{"formula": "CoBr₂·6H₂O", "sg": "C2/m", "xc": "r2SCAN+U+rVV10", "mean atomic volume [A^3/atom]": 10.1}
{"formula": "La₃RhSn₃Ge₂", "sg": "P6̄2m", "xc": "r2SCAN", "mean atomic volume [A^3/atom]": 25.2}
{"formula": "CaCdPH", "sg": "P6₃mc", "xc": "r2SCAN", "mean atomic volume [A^3/atom]": 19.0}
{"formula": "Sr₂Pt₄AgSb₃", "sg": "P4̄m2", "xc": "r2SCAN", "mean atomic volume [A^3/atom]": 22.8}
{"formula": "FePt₁₂Al₃", "sg": "P4/mmm", "xc": "r2SCAN", "mean atomic volume [A^3/atom]": 14.7}
{"formula": "Mg₁₆PtAl₁₂", "sg": "Cm", "xc": "r2SCAN", "mean atomic volume [A^3/atom]": 19.3}
{"formula": "WRh₂Zn", "sg": "P4/mmm", "xc": "r2SCAN", "mean atomic volume [A^3/atom]": 14.0}
{"formula": "Ru₂AlGe", "sg": "P4/mmm", "xc": "r2SCAN", "mean atomic volume [A^3/atom]": 13.3}
{"formula": "Ni₃Cu", "sg": "P6₃/mmc", "xc": "r2SCAN", "mean atomic volume [A^3/atom]": 10.7}
{"formula": "MgIrSb", "sg": "F4̄3m", "xc": "r2SCAN", "mean atomic volume [A^3/atom]": 20.0}
{"formula": "PbTe₃", "sg": "Im3̄m", "xc": "r2SCAN+rVV10", "mean atomic volume [A^3/atom]": 33.2}
{"formula": "CrBON", "sg": "Pmc2₁", "xc": "r2SCAN", "mean atomic volume [A^3/atom]": 8.3}